DFT results

According to HSE06 (relaxed in HSE06), incorporated water (one molecule, as H2O or two hydroxyls) in low-density InGaZnO4 glass (ρ = 4.75 g·cm⁻³) (at a site beside a void where it rests at charge 0 as two hydroxyls, with O bonded to Ga at 1.89 Å, Ga at 2.19 Å, and O bonded to Zn at 1.88 Å, In at 2.20 Å) (remark: a learned potential made the glass; not checked against measurements, and a related check on crystals missed; one site in one model; includes a lasting rearrangement of the glass) has an energy difference ΔE (two hydroxyls minus intact molecule) of -0.29 eV.